First-principles data

* RuPtGeSi (P2_1, monoclinic), (001) slab, 4.9 Å thick: PBE surface energy 1.04 J m-2
* ZrTiSi4 (F222), (110) surface, 8.5 Å film: PBE (remark: doubtful: it includes the strain energy of another functional's geometry) surface energy 2.09 J m-2
* AgPS3 (C2/m, monoclinic), (110) slab, 11.3 Å thick: SevenNet-0 (machine-learned potential) surface energy 0.02 J m-2
* AlB2-type LuB2 (P6/mmm, hexagonal), (11-20) slab, 6.4 Å thick: rev-vdW-DF2 (remark: doubtful: it includes the strain energy of another functional's geometry) surface energy 2.80 J m-2